First-principles data

LiGdCl4 in I4_1/a, No. 88 / HSE06 / computed energy band gap: 5.8 eV